r²SCAN run on hcp Ru [P63/mmc], Ti migration by the vacancy mechanism, path: the lowest for long-range travel, on Ru's site, paired with a vacancy of Ru (remark: a rival form or path lies close; the same calculation in PBEsol missed its lab check) finished: migration volume (positive if pressure raises the barrier) = 1.9 Å^3, strain derivative of the migration barrier for biaxial strain in the (001) plane (tensile positive) = -81 meV/%, minimum strain derivative of the migration barrier over orientations, uniaxial stress along [100] (tensile strain positive) = -65 meV/%, largest (most positive) strain coefficient of the migration energy among orientations, under uniaxial tension along [100] = 24 meV/%
r²SCAN run on IGZO [P2/m, monoclinic], Ag hopping between interstitial positions, with its cations ordered, path: the lowest for long-range travel along one line, charge +1 (remark: a rival form or path lies close; energies and stresses disagree on it; not checked against measurements) finished: migration volume (positive if pressure raises the barrier) = -4.0 Å^3
r²SCAN run on hexagonal germanium oxide, C hopping between interstitial positions, path: the lowest for long-range travel along one line, charge 0 (remark: a rival form or path lies close; not checked against measurements) finished: migration volume (positive if pressure raises the barrier) = 6.2 Å^3, strain derivative of the migration barrier for biaxial strain in the (001) plane (tensile positive) = -113 meV/%, minimum strain derivative of the migration barrier over orientations, uniaxial stress along [100] (tensile strain positive) = -53 meV/%, largest (most positive) strain coefficient of the migration energy among orientations, under uniaxial tension along [100] = -19 meV/%
r²SCAN run on silicon, Co hopping between interstitial positions, path: the lowest for long-range travel, charge 0 (remark: a rival form or path lies close; this method missed its lab check) finished: migration volume (positive if pressure raises the barrier) = 5.0 Å^3, rate of change of the diffusion barrier with equibiaxial tensile strain in the (001) plane, lowest value over orientations = -55 meV/%, rate of change of the diffusion barrier with equibiaxial tensile strain in the (001) plane, highest value over orientations = -30 meV/%, minimum strain derivative of the migration barrier over orientations, uniaxial stress along [110] (tensile strain positive) = -32 meV/%, largest (most positive) strain coefficient of the migration energy among orientations, under uniaxial tension along [110] = -9 meV/%
HSE06 run on 4H-SiC [P63mc], Sb migration by the vacancy mechanism, path: the lowest for long-range travel, on Si's site, paired with a vacancy of Si, charge -2 (remark: a rival form or path lies close; not checked against measurements) finished: migration volume (positive if pressure raises the barrier) = -2.7 Å^3
PBEsol run on β-gallia [C2/m, monoclinic], diffusion of Ga-site Mg via Ga vacancies, path: the lowest for long-range travel along one line, charge -4 (remark: the pair may not be bound; a rival form or path lies close; not checked against measurements) finished: migration volume (positive if pressure raises the barrier) = -3.9 Å^3, strain derivative of the migration barrier for biaxial strain in the (001) plane (tensile positive) = 54 meV/%, dE_m/dε (uniaxial stress ∥ [100], tensile ε > 0) = 94 meV/%
PBEsol run on zircon-type hafnium orthosilicate, F hopping between interstitial positions, path: the lowest for long-range travel along one line, charge +1 (remark: a rival form or path lies close; not checked against measurements) finished: migration volume (positive if pressure raises the barrier) = -4.6 Å^3, strain derivative of the migration barrier for biaxial strain in the (001) plane (tensile positive) = 36 meV/%, minimum strain derivative of the migration barrier over orientations, uniaxial stress along [100] (tensile strain positive) = 1 meV/%, largest (most positive) strain coefficient of the migration energy among orientations, under uniaxial tension along [100] = 33 meV/%
PBEsol run on ferroelectric orthorhombic hafnium dioxide, N hopping between interstitial positions, path: the lowest for long-range travel along one line, charge -3 (remark: depends on the cell's size; a rival form or path lies close; not checked against measurements) finished: migration volume (positive if pressure raises the barrier) = -1.8 Å^3, strain derivative of the migration barrier for biaxial strain in the (001) plane (tensile positive) = 118 meV/%, dE_m/dε (uniaxial stress ∥ [100], tensile ε > 0) = 56 meV/%
HSE06 run on cubic diamond (carbon), Cl hopping between interstitial positions, path: the lowest for long-range travel, charge +1 (remark: the same calculation in r2SCAN missed its lab check) finished: migration volume (positive if pressure raises the barrier) = 0.0 Å^3, rate of change of the diffusion barrier with equibiaxial tensile strain in the (001) plane, lowest value over orientations = -183 meV/%, rate of change of the diffusion barrier with equibiaxial tensile strain in the (001) plane, highest value over orientations = 331 meV/%, minimum strain derivative of the migration barrier over orientations, uniaxial stress along [110] (tensile strain positive) = -127 meV/%, largest (most positive) strain coefficient of the migration energy among orientations, under uniaxial tension along [110] = 281 meV/%
PBEsol run on MnP-type nickel monosilicide [Pnma, orthorhombic], diffusion of Si-site B via Si vacancies, path: the lowest for long-range travel along one line (remark: a rival form or path lies close; not checked against measurements) finished: migration volume (positive if pressure raises the barrier) = 3.8 Å^3, strain derivative of the migration barrier for biaxial strain in the (001) plane (tensile positive) = 4 meV/%, dE_m/dε (uniaxial stress ∥ [100], tensile ε > 0) = -48 meV/%
PBEsol run on copper, diffusion of Cu-site Pt via Cu vacancies, path: the lowest for long-range travel (remark: this method missed its lab check) finished: migration volume (positive if pressure raises the barrier) = 0.7 Å^3, rate of change of the diffusion barrier with equibiaxial tensile strain in the (111) plane, lowest value over orientations = -29 meV/%, rate of change of the diffusion barrier with equibiaxial tensile strain in the (111) plane, highest value over orientations = 10 meV/%, minimum strain derivative of the migration barrier over orientations, uniaxial stress along [100] (tensile strain positive) = -74 meV/%, largest (most positive) strain coefficient of the migration energy among orientations, under uniaxial tension along [100] = 35 meV/%
PBEsol run on aluminum nitride, diffusion of Al-site Si via Al vacancies, path: the lowest for long-range travel within one plane, charge -2 (remark: a rival form or path lies close; not checked against measurements) finished: migration volume (positive if pressure raises the barrier) = -4.5 Å^3, strain derivative of the migration barrier for biaxial strain in the (001) plane (tensile positive) = 100 meV/%, minimum strain derivative of the migration barrier over orientations, uniaxial stress along [100] (tensile strain positive) = -12 meV/%, largest (most positive) strain coefficient of the migration energy among orientations, under uniaxial tension along [100] = 130 meV/%
r²SCAN run on molybdenum, N hopping between interstitial positions, path: the lowest for long-range travel (remark: the same calculation in PBEsol missed its lab check) finished: migration volume (positive if pressure raises the barrier) = 1.5 Å^3, rate of change of the diffusion barrier with equibiaxial tensile strain in the (110) plane, lowest value over orientations = -51 meV/%, rate of change of the diffusion barrier with equibiaxial tensile strain in the (110) plane, highest value over orientations = 18 meV/%, minimum strain derivative of the migration barrier over orientations, uniaxial stress along [100] (tensile strain positive) = -43 meV/%, largest (most positive) strain coefficient of the migration energy among orientations, under uniaxial tension along [100] = 48 meV/%
HSE06 run on zinc(II) oxide, K hopping between interstitial positions, path: the lowest for long-range travel within one plane, charge +1 (remark: a rival form or path lies close; not checked against measurements) finished: migration volume (positive if pressure raises the barrier) = 4.7 Å^3, strain derivative of the migration barrier for biaxial strain in the (001) plane (tensile positive) = -97 meV/%, minimum strain derivative of the migration barrier over orientations, uniaxial stress along [100] (tensile strain positive) = -30 meV/%, largest (most positive) strain coefficient of the migration energy among orientations, under uniaxial tension along [100] = -22 meV/%
PBEsol run on CuAu-type InGaAs2, Ni hopping between interstitial positions, an ordered alloy, path: the lowest for long-range travel, charge 0 (remark: a rival form or path lies close; not checked against measurements) finished: migration volume (positive if pressure raises the barrier) = -1.9 Å^3, strain derivative of the migration barrier for biaxial strain in the (001) plane (tensile positive) = 13 meV/%, min. dE_m/dε over orientations (uniaxial stress ∥ [100], tetragonal cell, tensile ε > 0) = -3 meV/%, highest slope of migration energy versus tensile strain among orientations, uniaxial stress along [100] (tetragonal axes) = 15 meV/%
PBEsol run on monoclinic zirconium oxide [P21/c, monoclinic], diffusion of Zr-site Hf via Zr vacancies, path: the lowest for long-range travel along one line, charge -4 (remark: a rival form or path lies close; not checked against measurements) finished: migration volume (positive if pressure raises the barrier) = -5.3 Å^3, strain derivative of the migration barrier for biaxial strain in the (001) plane (tensile positive) = 23 meV/%, dE_m/dε (uniaxial stress ∥ [100], tensile ε > 0) = 21 meV/%
PBEsol run on wurtzite beryllia, P hopping between interstitial positions, path: the lowest for long-range travel, charge -1 (remark: a rival form or path lies close; not checked against measurements) finished: migration volume (positive if pressure raises the barrier) = 1.3 Å^3, strain derivative of the migration barrier for biaxial strain in the (001) plane (tensile positive) = -69 meV/%, minimum strain derivative of the migration barrier over orientations, uniaxial stress along [100] (tensile strain positive) = -64 meV/%, largest (most positive) strain coefficient of the migration energy among orientations, under uniaxial tension along [100] = -4 meV/%
RPBE run on theta-TaN [P-6m2], In migration by the vacancy mechanism, path: the lowest for long-range travel within one plane, on Ta's site, paired with a vacancy of Ta (remark: a rival form or path lies close; not checked against measurements) finished: migration volume (positive if pressure raises the barrier) = 2.0 Å^3, strain derivative of the migration barrier for biaxial strain in the (001) plane (tensile positive) = -85 meV/%, minimum strain derivative of the migration barrier over orientations, uniaxial stress along [100] (tensile strain positive) = -81 meV/%, largest (most positive) strain coefficient of the migration energy among orientations, under uniaxial tension along [100] = 72 meV/%
HSE06 run on bixbyite indium sesquioxide [Ia-3, cubic], diffusion of In-site Ga via In vacancies, path: the lowest for long-range travel, charge -3 (remark: a rival form or path lies close; not checked against measurements) finished: migration volume (positive if pressure raises the barrier) = 0.1 Å^3, rate of change of the diffusion barrier with equibiaxial tensile strain in the (001) plane, lowest value over orientations = -129 meV/%, rate of change of the diffusion barrier with equibiaxial tensile strain in the (001) plane, highest value over orientations = 131 meV/%, minimum strain derivative of the migration barrier over orientations, uniaxial stress along [110] (tensile strain positive) = -79 meV/%, largest (most positive) strain coefficient of the migration energy among orientations, under uniaxial tension along [110] = 100 meV/%
r²SCAN run on metallic rhodium, diffusion of Rh-site Ta via Rh vacancies, path: the lowest for long-range travel (remark: a rival form or path lies close; the same calculation in PBEsol missed its lab check) finished: migration volume (positive if pressure raises the barrier) = 3.0 Å^3, rate of change of the diffusion barrier with equibiaxial tensile strain in the (111) plane, lowest value over orientations = -99 meV/%, rate of change of the diffusion barrier with equibiaxial tensile strain in the (111) plane, highest value over orientations = -53 meV/%, minimum strain derivative of the migration barrier over orientations, uniaxial stress along [100] (tensile strain positive) = -132 meV/%, largest (most positive) strain coefficient of the migration energy among orientations, under uniaxial tension along [100] = 50 meV/%
PBEsol run on gallium(III) arsenide, diffusion of Ga-site Si via Ga vacancies, path: the lowest for long-range travel, charge -2 (remark: the same calculation in r2SCAN missed its lab check) finished: migration volume (positive if pressure raises the barrier) = -1.0 Å^3, rate of change of the diffusion barrier with equibiaxial tensile strain in the (001) plane, lowest value over orientations = -41 meV/%, rate of change of the diffusion barrier with equibiaxial tensile strain in the (001) plane, highest value over orientations = 96 meV/%, minimum strain derivative of the migration barrier over orientations, uniaxial stress along [110] (tensile strain positive) = -23 meV/%, largest (most positive) strain coefficient of the migration energy among orientations, under uniaxial tension along [110] = 57 meV/%
PBEsol run on gallium(III) nitride, B hopping between interstitial positions, path: the lowest for long-range travel within one plane, charge +1 (remark: a rival form or path lies close; not checked against measurements) finished: migration volume (positive if pressure raises the barrier) = -4.4 Å^3, strain derivative of the migration barrier for biaxial strain in the (001) plane (tensile positive) = 245 meV/%, minimum strain derivative of the migration barrier over orientations, uniaxial stress along [100] (tensile strain positive) = 45 meV/%, largest (most positive) strain coefficient of the migration energy among orientations, under uniaxial tension along [100] = 157 meV/%
PBEsol run on sapphire (aluminium oxide), Ag hopping between interstitial positions, path: the lowest for long-range travel, charge +2 (remark: a rival form or path lies close; not checked against measurements) finished: migration volume (positive if pressure raises the barrier) = 4.9 Å^3
RPBE run on Al [Fm-3m], Ge migration by the vacancy mechanism, path: the lowest for long-range travel, on Al's site, paired with a vacancy of Al (remark: the same calculation in PBEsol missed its lab check) finished: migration volume (positive if pressure raises the barrier) = 3.6 Å^3, rate of change of the diffusion barrier with equibiaxial tensile strain in the (111) plane, lowest value over orientations = -23 meV/%, rate of change of the diffusion barrier with equibiaxial tensile strain in the (111) plane, highest value over orientations = -7 meV/%, minimum strain derivative of the migration barrier over orientations, uniaxial stress along [100] (tensile strain positive) = -35 meV/%, largest (most positive) strain coefficient of the migration energy among orientations, under uniaxial tension along [100] = 10 meV/%